BaMg2AgSi (space group I4mm) by r2SCAN meta-GGA → modulus of rigidity (G) 27.1 GPa, elastic modulus (E) 68.1 GPa, negative ratio of transverse to axial strain 0.26, volumetric mass density 4.23 g/cm3, inverse volume compressibility 46.5 GPa, universal anisotropy factor A_U 0.26